Simulation summary

formula, symmetry, case, method, calculated bandgap energy [eV], experiment
corundum-type In2O3, R-3c, -, HSEsol, 2.57, "band gap 3.0 eV (corundum type, approximate)"
Sc2SiS, R-3m, "(11-20) facet, film thickness 7.4 Å", DFT-HSE06, 0.00, -
CuSnSb2, I-42d, "(110) surface, 6.5 Å film", r²SCAN+SOC, 0.00, -
NaHgSe, C2/m, "(010) facet, film thickness 5.4 Å", GW (G₀W₀@r²SCAN), 4.11, -